According to r2SCAN meta-GGA, the (11-20) face of rhombohedral Al2B3P4As (space group R3m, No. 160) (6.9 Å thick film) has an electron affinity (EA) of 4.55 eV.

According to DFT (PBEsol), Ba substituting for Rb in Rb2LiCrBr6 (space group P-3m1) (1 in 6) has a calculated max. energy gap near EF of 1.258 eV and a calculated energy gap between occupied and unoccupied states of 0.000 eV.

According to TM, Hf2Ir2CoNiGa2 (space group P-4m2) has a net magnetic moment μ of 0.16 μB/atom.

According to r2SCAN meta-GGA, Zr4Ru (space group R-3m) has a volume per atom of 20.6 Å3/atom.

According to HSE06 hybrid DFT, a V_Hf⁰ center (8-fold site) in rhombohedral Hf2Te3 (space group R-3, No. 148) (30-atom cell, Te-rich growth conditions) (remark: doubtful: it includes the strain energy of another functional's geometry) has a defect formation energy of -2.27 eV.

According to HSE06 hybrid DFT, tetragonal V3W3N4 (space group P4mm, No. 99) has a DOS near EF (about ±0.2 eV) of 0.331 states/eV per atom.

At the HSE06 hybrid DFT level, a (111)-oriented slab of Ti3Te (around 7 Å in thickness) shows a work function φ of 3.76 eV.

According to r2SCAN meta-GGA, the (100) face of tetragonal LaRu2Ge2 (space group I4/mmm, No. 139) (8.5 Å thick film) has an avg. NN distance rNN of 2.573 angstrom, a vertical distance between the film's topmost and bottommost nuclei of 6.586 angstrom and a smallest interatomic separation of 2.403 angstrom.

According to HSE12, a Cr_Pt center in monoclinic Sr3CuPtO6 (space group C2/c, No. 15) (substituted fraction x = 1/4) (remark: not the ground state; doubtful) has a calculated max. energy gap near EF of 2.918 eV.

According to r2SCAN+SOC, a Cu_Au center (14-fold site) in rhombohedral Ca3Au4Sn (space group R-3m, No. 166) (substituted fraction x = 1/16) has a DOS near EF (about ±0.4 eV) of 0.371 states/eV per atom.

At the DFT (PBEsol) level, a (100)-oriented slab of SrPd2Sb2 (around 14 Å in thickness) shows a cell parameter a of 4.629 angstrom, a cell length b of 10.65 angstrom, an avg. NN distance rNN of 2.750 angstrom and a height difference Δz between the highest and lowest atoms of 12.03 angstrom.

At the r2SCAN meta-GGA level, monoclinic AsTe2 (space group C2/m, No. 12) shows a cell parameter a of 16.34 angstrom, a cell length b of 4.171 angstrom, a c of 6.271 angstrom, a density of 5.518 g/cc, an avg. NN distance rNN of 2.650 angstrom and a lattice angle β of the conventional cell of 111.6 °.